Calculated properties

At the r2SCAN+rVV10 level, the reaction Sc (adatom) + Al (top layer) → Sc (top layer) + Al (adatom) (incorporation of an adatom) on bare AlN(11-20) (1.07 nm² cell) shows a mean length of the Sc atom's bonds to the host (as an adatom) of 2.49 Å.